DFT results

With MS2, we obtain for Zn₂Mg₂La (I4/mmm) an average DOS within approximately ±0.2 eV of the Fermi level of 0.851 states/eV per atom.